HSE run on Mn3Fe9NiPt2 in Cm finished: calculated E_gap = 0.00 eV